{"compound": "Sc5Ru4Au", "space_group": "P4/mmm", "method": "r²SCAN+SOC", "average DOS within approximately ±0.2 eV of the Fermi level [states/eV per atom]": 0.526}
{"compound": "Cs4IrS3O", "space_group": "P1", "method": "DFT-HSE06", "remark": "not the ground state", "calculated bandgap [eV]": 1.08}
{"compound": "Nb6Ta4MoTi", "space_group": "Imm2", "method": "MACE-MPA-0 (machine-learned potential)", "S-wave velocity of the polycrystalline material [km s⁻¹]": 1.481, "Debye temperature from elastic constants [K]": 191.9}
{"compound": "Pb7S4Se3", "space_group": "P1", "system": "tellurium substituting for selenium (site 2 of 3), 1 in every 6 substituted", "method": "r²SCAN+rVV10", "substitutional energy [eV]": 0.76}
{"compound": "BaCu3O4", "space_group": "Cmmm", "method": "r²SCAN+D3(BJ)", "largest local magnetic moment (spin contribution) [Bohr magnetons]": 0.567}
{"compound": "AgSi2Bi2As", "space_group": "Cc", "method": "DFT-PBEsol", "volume per atom [Å3/atom]": 27.3}
{"compound": "VWTaC3", "space_group": "P3m1", "system": "(11-20)-oriented surface, 7.6-Å-thick slab", "method": "DFT-HSE06", "remark": "doubtful: it includes the strain energy of another functional's geometry", "surface energy σ [J/m2]": 2.92}
{"compound": "NaCdAs", "space_group": "F-43m", "system": "(110) surface, 18.4 Å film", "method": "r²SCAN+rVV10", "calculated bandgap [eV]": 0.34}
{"compound": "Ba2MgO3", "space_group": "C2/c", "system": "(001)-oriented surface, 12.5-Å-thick slab", "method": "r²SCAN+D3(BJ)", "IP [eV]": 4.29}
{"compound": "Hg3Zn2SeTe4", "space_group": "Imm2", "system": "neutral vacancy on the mercury sublattice (site 3 of 3), 30-atom host supercell, chemical potentials taken from the elemental phases", "method": "DFT-r2SCAN", "formation energy [eV]": 1.66}
{"compound": "MgRh3In2", "space_group": "P-3m1", "system": "Pb substituting for In, 1 in 12", "method": "DFT-PBEsol", "substitutional energy [eV]": 0.83}
{"compound": "Pb3Sn2S4Se", "space_group": "Imm2", "system": "neutral vacancy on the tin sublattice (site 2 of 2), 30-atom host supercell, chemical potentials taken from the elemental phases", "method": "BEEF-vdW", "formation energy [eV]": 1.38}
{"compound": "Ba3CaRu2O9", "space_group": "P63/mmc", "method": "DFT-PBEsol", "remark": "not the ground state", "largest local magnetic moment (spin contribution) [Bohr magnetons]": 1.020}
{"compound": "PtAl5", "space_group": "I4/mcm", "system": "cobalt substituting for platinum, 1 in every 4 substituted", "method": "SCAN", "remark": "doubtful", "average DOS within approximately ±0.4 eV of the Fermi level [states/eV per atom]": 0.267}
{"compound": "YbHgSn", "space_group": "P6_3mc", "system": "(11-20)-oriented surface, 7.2-Å-thick slab", "method": "HSEsol", "remark": "doubtful", "CBM depth below vacuum [eV]": 4.05}
{"compound": "La2PdZn", "space_group": "P2_1/m", "system": "(010)-oriented surface, 9.2-Å-thick slab", "method": "DFT-r2SCAN", "average nearest-neighbor distance ⟨d_NN⟩ [angstrom]": 2.866, "separation of the film's two opposite outermost atomic planes [angstrom]": 7.222, "minimum distance between any two atoms [angstrom]": 2.632}
{"compound": "MgPt3", "space_group": "Pm-3m", "system": "(111)-oriented surface, 9.0-Å-thick slab", "method": "DFT-r2SCAN", "average nearest-neighbor distance ⟨d_NN⟩ [angstrom]": 2.741, "separation of the film's two opposite outermost atomic planes [angstrom]": 7.066, "minimum distance between any two atoms [angstrom]": 2.727}
{"compound": "Mg2CdSe3", "space_group": "Cc", "method": "DFT-HSE06", "calculated largest energy gap near the Fermi level [eV]": 2.837, "calculated occupied-unoccupied gap [eV]": 2.837}
{"compound": "TlInBr3", "space_group": "R3", "system": "cadmium substituting for indium (site 2 of 2), 1 in every 6 substituted", "method": "AM05", "remark": "doubtful: it includes the strain energy of another functional's geometry", "substitutional energy [eV]": 0.36}
{"compound": "Mn3Pt", "space_group": "Pm-3m", "system": "(311)-oriented surface, 4.3-Å-thick slab", "method": "DFT-HSE06", "remark": "doubtful: the result may owe much to the strain of another method's geometry", "net magnetic moment μ [μB per atom]": 3.24}
{"compound": "Ga2SeS", "space_group": "Cm", "system": "neutral vacancy on the selenium sublattice (site 3 of 3), 36 atoms per supercell", "method": "rVV10", "calculated largest energy gap near the Fermi level [eV]": 0.613, "calculated occupied-unoccupied gap [eV]": 0.613}
{"compound": "Ag3TeS3", "space_group": "P2_1/m", "method": "PET-OMat-S (machine-learned potential)", "remark": "without LO-TO splitting", "highest phonon wavenumber at q = 0 (without LO–TO splitting) [cm⁻¹]": 349}
{"compound": "Ba8AuAg3", "space_group": "R-3m", "method": "TASK", "average DOS within approximately ±0.4 eV of the Fermi level [states/eV per atom]": 0.938}
{"compound": "SnGe11", "space_group": "Pm", "method": "HSE12s", "average DOS within approximately ±0.4 eV of the Fermi level [states/eV per atom]": 0.016}
{"compound": "Ta2Ru3IrAl2", "space_group": "P4mm", "method": "DFT-r2SCAN", "average DOS within approximately ±0.4 eV of the Fermi level [states/eV per atom]": 0.510}
{"compound": "BaRhAl6", "space_group": "P4/mmm", "system": "neutral vacancy on the barium sublattice, 32-atom host supercell, chemical potentials taken from the elemental phases", "method": "SCAN+rVV10", "remark": "doubtful: it includes the strain energy of another functional's geometry", "formation energy [eV]": 3.39}
{"compound": "FeW3", "space_group": "Fm-3m", "system": "(110)-oriented surface, 6.5-Å-thick slab", "method": "DFT-PBEsol", "E_vac − E_F [eV]": 4.92}
{"compound": "PtPd3P", "space_group": "C2/m", "method": "DFT-r2SCAN", "average DOS within approximately ±0.2 eV of the Fermi level [states/eV per atom]": 0.409}
{"compound": "Ag2TcBr6", "space_group": "R-3", "method": "DFT-HSE06", "calculated bandgap [eV]": 0.00}
{"compound": "HfZrMoZn", "space_group": "F-43m", "system": "(110)-oriented surface, 7.0-Å-thick slab", "method": "DFT-r2SCAN", "surface energy σ [J/m2]": 1.97}
{"compound": "ScZr3Zn8", "space_group": "P3m1", "system": "magnesium substituting for zirconium (next to 12 Zn and 4 Zr), 1 in every 9 substituted", "method": "DFT-HSE06", "remark": "doubtful: it includes the strain energy of another functional's geometry", "substitutional energy [eV]": 0.37}
{"compound": "CaMg2Ti2O7", "space_group": "Imm2", "method": "DFT-r2SCAN", "a-axis length [angstrom]": 3.921, "b-axis lattice constant [angstrom]": 16.32, "length of lattice vector c [angstrom]": 4.129}